Simulation summary

crystal & symmetry & system & method & remark & result \\
\hline
hafnium diboride (HfB2) & P6/mmm, #191 & hydrogen trapped by the hafnium vacancy, H coordinated by 1 B & r²SCAN & rough, from a coarse k-mesh & Ω_rel -2.6 Å3 \\
o-hafnium oxide & Pca21, #29 & Sr-N pair (Sr(Hf)–N(O)), most stable configuration of each charge state & HSE06 & not checked against measurements & charge-state -1 relaxation volume, Fermi level pinned to the valence band edge 13.8 Å3; relaxation volume in charge state -1 with the Fermi level at the conduction band minimum 12.4 Å3; biaxial strain coefficient of the formation energy ((001) plane, tensile strain positive) in charge state -1, Fermi energy at the valence-band maximum -200 meV/%; slope of defect formation energy vs. tensile strain, uniaxial stress along [100], charge -1, Fermi level at the valence band edge -74 meV/% \\
sinoite (disilicon dinitride oxide) & - & P at an interstitial site (P(i)), in the most stable geometry along its diffusion pathway & HSE06 & not checked against measurements & charge-state +1 relaxation volume, Fermi level pinned to the valence band edge 4.9 Å3; relaxation volume in charge state +1 with the Fermi level at the conduction band minimum 14.2 Å3 \\
diamond cubic silicon & - & Bi-Au pair (Bi(Si)–Au(Si)), most stable configuration of each charge state & r²SCAN & the spin is unsure & charge-state +1 relaxation volume, Fermi level pinned to the valence band edge 19.2 Å3; relaxation volume in charge state +1 with the Fermi level at the conduction band minimum 16.3 Å3; (dE_f/dε_∥)_min over orientations, (001) biaxial strain, tension positive, q = +1, EF = E_VBM -189 meV/%; largest (most positive) strain derivative of the formation energy among defect orientations, (001) biaxial tension, charge state +1, Fermi level at the valence band maximum -61 meV/%; rate of change of the formation energy with uniaxial-stress tensile strain along [110], q = +1, Fermi energy at the valence band edge, lowest value over orientations -105 meV/%; strain coefficient of the formation energy (tension positive) for uniaxial loading along [110] with free lateral relaxation, most positive over orientations, charge +1, Fermi level at EV 19 meV/% \\
fcc cobalt & - & substitutional Ag (Ag(Co)) & RPBE & this method missed its lab check & Ω_rel 7.1 Å3; slope of the defect formation energy versus biaxial strain in the (111) plane (tensile positive) -122 meV/%; formation energy change per unit tensile strain under [100] uniaxial stress -23 meV/% \\
zinc-blende gallium arsenide & F-43m, #216 & Mg-As pair (Mg(Ga)–As(Ga)), most stable configuration of each charge state & r²SCAN & - & charge-state +1 relaxation volume, Fermi level pinned to the valence band edge 12.2 Å3; relaxation volume in charge state +1 with the Fermi level at the conduction band minimum 30.0 Å3; (dE_f/dε_∥)_min over orientations, (001) biaxial strain, tension positive, q = +1, EF = E_VBM -68 meV/%; largest (most positive) strain derivative of the formation energy among defect orientations, (001) biaxial tension, charge state +1, Fermi level at the valence band maximum -61 meV/%; rate of change of the formation energy with uniaxial-stress tensile strain along [110], q = +1, Fermi energy at the valence band edge, lowest value over orientations -33 meV/%; strain coefficient of the formation energy (tension positive) for uniaxial loading along [110] with free lateral relaxation, most positive over orientations, charge +1, Fermi level at EV -29 meV/% \\
diamond-cubic germanium & - & substitutional Rh (Rh(Ge)), most stable configuration of each charge state & HSE06 & the spin is unsure & charge-state -1 relaxation volume, Fermi level pinned to the valence band edge -5.3 Å3; relaxation volume in charge state -1 with the Fermi level at the conduction band minimum -13.4 Å3; (dE_f/dε_∥)_min over orientations, (001) biaxial strain, tension positive, q = -1, EF = E_VBM -44 meV/%; largest (most positive) strain derivative of the formation energy among defect orientations, (001) biaxial tension, charge state -1, Fermi level at the valence band maximum 68 meV/%; rate of change of the formation energy with uniaxial-stress tensile strain along [110], q = -1, Fermi energy at the valence band edge, lowest value over orientations -107 meV/%; strain coefficient of the formation energy (tension positive) for uniaxial loading along [110] with free lateral relaxation, most positive over orientations, charge -1, Fermi level at EV 64 meV/% \\
alpha-alumina & R-3c, #167 & Ga-F pair (Ga(Al)–F(O)), most stable configuration of each charge state & DD-r2SCAN & not checked against measurements & charge-state -1 relaxation volume, Fermi level pinned to the valence band edge 13.8 Å3; relaxation volume in charge state -1 with the Fermi level at the conduction band minimum 5.7 Å3; biaxial strain coefficient of the formation energy ((001) plane, tensile strain positive) in charge state -1, Fermi energy at the valence-band maximum -523 meV/%; rate of change of the formation energy with uniaxial-stress tensile strain along [100], q = -1, Fermi energy at the valence band edge, lowest value over orientations -206 meV/%; strain coefficient of the formation energy (tension positive) for uniaxial loading along [100] with free lateral relaxation, most positive over orientations, charge -1, Fermi level at EV -171 meV/% \\